Calculated properties

According to RPBE ΔSCF on r2SCAN+rVV10 geometries, a surface Ru atom (bonded to 9 Ru, and to O and C of the adsorbate; 1.2 Å below the adsorbate-free surface's top heavy atom; one of 3 alike) beside intact adsorbed W(CO)6 on Ru(0001), with a quarter layer of O in hcp hollows (2×2) (coverage 0.99 per nm²) (remark: its lab check passed, but had no case like this; at best metastable, as a reacted form is lower) has a Ru 3d5/2 binding energy (referenced to the Fermi level, calibrated to one measured line) of 279.87 eV and a Ru 3d5/2 core-level shift with respect to the substrate line of -0.12 eV. At the RPBE ΔSCF on r2SCAN+rVV10 geometries level, a surface Ru atom (bonded to H, 6 Al and 4 Ru; level with the adsorbate-free surface's top heavy atom) beside reacted HCl (split into Cl (on Al and Ru) and H (on Ru)) on bare RuAl(110) (coverage 1.00 per nm²) (remark: its lab check passed, but had no case like this; its calibration, in a metal, may not carry over; other products may be lower) shows a Ru 3d5/2 binding energy (referenced to the Fermi level, calibrated to one measured line) of 278.64 eV.